compound & space group & case & method & remark & result \\
\hline
C$_6$MoSi$_4$Ti & Pmm2, #25 & - & PBEsol & - & energy of formation -0.04 eV per atom \\
ordered CoPSe$_{0.75}$S$_{0.25}$ & R3, #146 & - & r²SCAN & - & mean electronic relative permittivity 18.66; long-wavelength refractive index (mean over directions) 4.319 \\
ordered InP$_{0.4}$As$_{0.6}$ & R3m, #160 & - & PET-MAD-S 1.6 (machine-learned potential) & - & elastic constant C44 22.70 GPa; Poisson's ratio (Hill average) 0.309; Vickers hardness (empirical estimate) 3.928 GPa; longitudinal speed of sound in a polycrystal 4.238 km/s; transverse speed of sound in a polycrystal 2.229 km/s; elastic Debye temperature 246.5 K \\
BaGa$_3$In & I4mm, #107 & - & r²SCAN & - & volume 24.5 Å³ per atom \\
AsCaNi$_4$P$_2$ & P4/mmm, #123 & - & HSE06 & without LO-TO splitting & top optical phonon 376 cm⁻¹ \\
CuNiSi$_2$Ti & I$\bar{4}$m2, #119 & - & PBEsol & - & resistivity at 300 K 16.6 μΩ cm \\
CRe$_3$ & P$\bar{6}$m2, #187 & - & HSE06 & - & calculated band gap 0.00 eV \\
KLaCs2I6 & R3 & - & PET-OMAD-S+D3(BJ) (machine-learned potential) & doubtful: it relaxed to a cell whose proportions differ from the given one's by over 8%; without LO-TO splitting & top optical phonon 150 cm⁻¹ \\
AgAl5 & P2/m & - & HSE06 & doubtful: it includes the strain energy of another functional's geometry & energy of formation 0.01 eV per atom \\
O$_8$V$_2$Zn$_3$ & P$\bar{1}$, #2 & - & PBE0 & without LO-TO splitting & top optical phonon 944 cm⁻¹ \\
AsGa$_3$N$_3$Sc & P3m1, #156 & - & r²SCAN & - & volume 14.6 Å³ per atom \\
CdRh & P2$_1$3, #198 & - & r²SCAN+rVV10 & - & calculated band gap 0.00 eV \\
CuLaPb & P6$_3$mc, #186 & - & LDA & doubtful: it includes the strain energy of another functional's geometry & energy of formation -0.45 eV per atom \\
BiS$_2$ & C2/c, #15 & - & PBEsol & - & lowest optical phonon at the zone centre (negative if imaginary) -59.85 cm⁻¹ \\
GeO$_4$Ti & Cmmm, #65 & under uniaxial strain of +0.75% in the [001] direction & rigid-ion Morse (force field) & - & volume 10.0 Å³ per atom \\
KBaAgVSe4 & I-4 & - & r²SCAN & - & net moment 0.12 μB per atom \\